HSE06 gives intermetallic NiAl$_{12}$ in Im$\bar{3}$, cubic (remark: doubtful: it includes the strain energy of another functional's geometry) a heat of formation of -0.1 eV atom⁻¹.